Simulation summary

r²SCAN+rVV10 predicts that TiAl(101) on LiYF4(101) (scheelite structure) (remark: this method failed a lab check: a work of adhesion's change between two substrates) has a work of separation W_sep of 0.850 J m-2, an adhesion energy Wad (capped at twice the metal's surface energy) of 0.851 J m-2 and a wetting angle θ of 126 deg.
r²SCAN+rVV10 gives a film of KMnF₃(110) on Cu₃TaSe₄(110) a work of separation W_sep of 0.643 J m-2, a shortest film–substrate distance of 1.96 angstrom and a dipole potential step across the interface of 0.342 eV.
r²SCAN+rVV10 predicts that a film of ScAs(100) on NbB(010) has a work of separation W_sep of 2.77 J m-2, a shortest film–substrate distance of 2.56 angstrom and a Φ(ScAs) − Φ(NbB) of 0.231 eV.
r²SCAN+rVV10 gives a film of Zr₂Ni(101) on Zr(0001) a work of separation W_sep of 3.30 J m-2, a shortest film–substrate distance of 2.55 angstrom and a Φ(Zr₂Ni) − Φ(Zr) of -0.794 eV.
r²SCAN+rVV10 predicts that a film of Sc₂C(01-11) on ZrN(100), fit 2 has a work of separation W_sep of 3.35 J m-2, a shortest film–substrate distance of 2.23 angstrom and a Φ(Sc₂C) − Φ(ZrN) of 0.960 eV.
r²SCAN+rVV10 predicts that a film of Si(111) on BaHBr(001) has a work of separation W_sep of 0.605 J m-2, a shortest film–substrate distance of 2.48 angstrom and a dipole potential step across the interface of 0.852 eV.
r²SCAN+rVV10 predicts that a film of MgSiAs₂(101) on InP(110) has a work of separation W_sep of 0.966 J m-2, a shortest film–substrate distance of 2.42 angstrom and a dipole potential step across the interface of -0.162 eV.
r²SCAN+rVV10 gives P-6m2 WC(10-10) on Immm LiC(101) (remark: this method failed a lab check: work of separation) a work of separation W_sep of 0.387 J m-2.